{"compound": "Cr2Ni3Pt3", "space_group": "Pmmm", "method": "r²SCAN", "heat of formation [eV/atom]": -0.20}